Calculated properties

HSE06 run on SrAgPb (P-62m) finished: DOS within ~0.2 eV of EF = 0.375 states/eV per atom
LDA run on ZrPdSi (P63mc) finished: DOS within ~0.2 eV of EF = 0.280 states/eV per atom
rMS-RPBEl run on MnCo3Ga4 (P4/mmm) finished: DOS within ~0.2 eV of EF = 0.355 states/eV per atom, spin polarization near EF = 5.81 %, largest single-site spin moment (m_max) = 2.611 μB
MS1 run on ZrPt2Si2 (I4/mmm) finished: DOS within ~0.2 eV of EF = 0.644 states/eV per atom
MVS run on La3CdO (Pm-3m) finished: DOS within ~0.2 eV of EF = 0.692 states/eV per atom
HSE06 run on Pd2Cd (C2/m) finished: DOS within ~0.2 eV of EF = 0.226 states/eV per atom
HSE06 run on PdTlSe (C2/m) finished: DOS within ~0.2 eV of EF = 0.051 states/eV per atom
TM run on V4Al3 (I4/mmm) finished: DOS within ~0.2 eV of EF = 0.590 states/eV per atom
MVS run on Br (bromine) (I4/mmm) finished: DOS within ~0.2 eV of EF = 0.456 states/eV per atom, mean Fermi velocity ⟨vF⟩ = 12.20 10⁵ m/s
r²SCAN run on Ba2AgAl (R3m) finished: DOS within ~0.2 eV of EF = 0.764 states/eV per atom, mean Fermi velocity ⟨vF⟩ = 2.738 10⁵ m/s
PBEsol run on MgIn2 (I4/mmm), [110] axis strained by +4.5%, remaining dimensions unchanged finished: DOS within ~0.2 eV of EF = 0.453 states/eV per atom, mean Fermi velocity ⟨vF⟩ = 11.01 10⁵ m/s, strain energy = 7.732 meV atom⁻¹, uniaxial stress σ (positive in tension) = 2.059 GPa
PBEsol run on Ti3MoCo3Al (P-6m2) finished: DOS within ~0.2 eV of EF = 1.018 states/eV per atom
WC run on HfGe2 (Cmcm) finished: DOS within ~0.2 eV of EF = 0.291 states/eV per atom
r²SCAN run on W2Pt4Ni3 (C2/m), [100] axis strained by +2.4%, remaining dimensions unchanged finished: DOS within ~0.2 eV of EF = 0.454 states/eV per atom, strain energy = 9.919 meV atom⁻¹, uniaxial stress σ (positive in tension) = 9.299 GPa
rSCAN run on Hf3ScP2 (P-4m2), at the lattice parameters of Hf3ScAs2 finished: DOS within ~0.2 eV of EF = 0.674 states/eV per atom
PBEsol run on YNi4GaAl2 (R-3m) finished: DOS within ~0.2 eV of EF = 0.425 states/eV per atom, G_Hill = 59.26 GPa, modulus of elasticity (Hill average) = 154.0 GPa, c11 = 236.2 GPa, c12 = 106.7 GPa, c13 = 83.43 GPa